Computed values

## Ge5Si3 in Cm
HSE06@PBE results
calculated band gap: 1.03 eV

## cubic PbCsBr3 in Pm-3m, under biaxial strain of -2% in the (111) plane
PBE results
calculated band gap: 1.64 eV

## LiLa2RuO6 in P21/c, -2.25% biaxial strain in the (010) plane, other dimensions held
HSE06@PBE results
calculated band gap: 2.09 eV

## orthorhombic ordered TiTa0.5Nb0.5SiGe in Pmm2, under biaxial strain of +1% in the (010) plane
PBE results
calculated band gap: 0.00 eV

## monoclinic GaIn4BN6 in Cm
PBEsol results
calculated band gap: 0.60 eV

## monoclinic ScB2N3 in C2/m, lattice fixed to that of AlB2N3
HSE06 results
remark: doubtful: the cells may differ in a second way, such as a distortion that only some of them made, so their differences needn't come from the stated change
calculated band gap: 2.70 eV

## hexagonal WSi2 in P6422
PBE results
calculated band gap: 0.00 eV
experimental value: WSi2 (hexagonal, P6222): band gap = 0.4 eV (film, from temperature dependence of resistivity, resistivity versus temperature)

## hexagonal Al2YB3N6 in P-6m2
rVV10 results
calculated band gap: 0.00 eV

## cubic TiHfSnPbO6 in F-43m, at p = 9 GPa
HSE03 results
calculated band gap: 2.82 eV

## Sn3GeSi2N8 in C2
HSE06@PBE results
calculated band gap: 2.13 eV

## Te2Se7 in P1, at 1 GPa
PBEsol results
remark: doubtful: the gap is so narrow that the bands may be crossed or inverted
calculated band gap: 0.09 eV

## Ta in Im-3m, +2.4% uniaxial strain along [110], other dimensions held
PBE results
calculated band gap: 0.00 eV
experimental value: unstrained Ta (Im-3m): band gap = 0 eV (a metal, no gap)